DFT results

MnV2O6 [C2/c]; r2SCAN+U; bulk modulus 54 GPa